Calculated properties

r2SCAN on HSE06 geometries run on 4H-SiC (P63mc), P on Si's site next to a vacancy of Si, 4H polytype, charge -1, spin 1, on the hexagonal site of Si and the quasi-cubic site of Si, about Cs symmetry, nucleus: Si with 4 C at 1.83 to 1.90 Å, 1.83 Å from the atom with the most spin, mean of 2 alike (remark: the isotropic part lacks core polarization) finished: isotropic ²⁹Si hyperfine coupling a = 14.2 MHz, axial ²⁹Si hyperfine coupling b (A∥ = a + 2b) = 0.25 MHz
PBEsol on HSE06 geometries run on β-silicon nitride, hydrogen–phosphorus defect pair (H_i–P_Si), charge -1, spin 1/2, about C1 symmetry, nucleus: Si with 4 N at 1.74 to 1.75 Å, 3.0 Å from the atom with the most spin (remark: this charge is never the stable one; the isotropic part lacks core polarization) finished: isotropic ²⁹Si hyperfine coupling a = -37.7 MHz, axial ²⁹Si hyperfine coupling b (A∥ = a + 2b) = -1.71 MHz
PBEsol on HSE06 geometries run on quartz (silicon dioxide) (P3_221), carbon–boron defect pair (C_O–B_Si), charge -1, spin 1, about C1 symmetry, nucleus: Si with 3 O at 1.63 to 1.64 Å and 1 C at 1.78 Å, 1.78 Å from the atom with the most spin (remark: the isotropic part lacks core polarization) finished: isotropic ²⁹Si hyperfine coupling a = 22.9 MHz, axial ²⁹Si hyperfine coupling b (A∥ = a + 2b) = 2.58 MHz
DD-PBE0 on HSE06 geometries run on silicon (Si), iron–gallium defect pair (Fe_i–Ga_Si), charge +1, spin 2, about Cs symmetry, nucleus: Si with 4 Si at 2.35 to 2.36 Å, 4.8 Å from the atom with the most spin, mean of 2 alike (remark: the isotropic part lacks core polarization) finished: isotropic ²⁹Si hyperfine coupling a = -2.58 MHz, axial ²⁹Si hyperfine coupling b (A∥ = a + 2b) = -1.49 MHz
DD-PBE0 on HSE06 geometries run on m-hafnia, silicon–carbon defect pair (Si_Hf–C_O), charge +1, spin 1/2, on the O site with 4 Hf at a mean 2.20 Å, about C1 symmetry, nucleus: Si with 3 O at 1.64 to 1.67 Å and 1 C at 1.85 Å, part of the defect, 1.85 Å from the atom with the most spin (remark: this charge is never the stable one; the isotropic part lacks core polarization) finished: isotropic ²⁹Si hyperfine coupling a = 41.0 MHz, axial ²⁹Si hyperfine coupling b (A∥ = a + 2b) = -3.32 MHz
PBEsol on HSE06 geometries run on sinoite (disilicon dinitride oxide), hydrogen–boron defect pair (H_i–B_Si), charge -1, spin 1/2, about C1 symmetry, nucleus: Si with 1 O at 1.63 Å and 3 N at 1.72 to 1.73 Å, 2.84 Å from the atom with the most spin (remark: this charge is never the stable one; the isotropic part lacks core polarization) finished: isotropic ²⁹Si hyperfine coupling a = -1.60 MHz, axial ²⁹Si hyperfine coupling b (A∥ = a + 2b) = -0.54 MHz